Simulation summary

[r2SCAN+rVV10] Na2Se2O7 (space group P-1): volume = 14 Å³ per atom
[r2SCAN+U] Mo4Lu2O15 (space group P-1): shear modulus = 37 GPa, Young's modulus = 93 GPa
[PBEsol] Sm3Co2Ge3 (space group Cmcm): formation energy = -0.7 eV per atom
[r2SCANh] Al4Ga12AsP15 (space group R3m): calculated band gap with spin-orbit coupling = 2.28 eV, density = 3.78 g/cm³, energy above competing phases = 6 meV/atom
[r2SCAN] weberite-type U2Ba2O7 (001): surface energy = 1.1 J/m²
[HSE06] CdGa4Sb4Se (space group R3m): calculated least direct gap = 0.71 eV, calculated band gap with spin-orbit coupling = 0.48 eV
[r2SCAN+U] Ni2BiNa3O6 (11-1) (space group C2/m): surface energy = 1.0 J/m²
[r2SCAN] Ni2GeSi (space group P2_1/m), He_i: binding energy of one added He atom = -3.43 eV, volume that one added He atom takes up = 7.7 Å³, change of the cell's net moment with one He atom added = 0.00 μB
[r2SCAN+rVV10] iron telluride (001) (space group Cmme): ionization potential = 4.6 eV
[r2SCAN] Ti4InN2 (space group Cmcm), (023) surface: work function = 3.6 eV
[r2SCAN] GeSi7 (space group P-43m): volume = 20 Å³ per atom
[r2SCAN] W3NbTa6 (space group P2_1/m): shear modulus = 69 GPa, Young's modulus = 187 GPa
[r2SCAN] Zn7Cd8NbSi16P32 (space group I-4): bulk modulus = 88 GPa
[r2SCAN+rVV10] Sc5SbTe5 (20-1) (space group C2/m): surface energy = 0.6 J/m²
[r2SCAN] ZnIn2SnN4 (space group Pmn21), (110) surface: surface energy = 1.4 J/m²
[r2SCAN+U] MoCeF6 (space group P312): density = 4.38 g/cm³, energy above competing phases = 79 meV/atom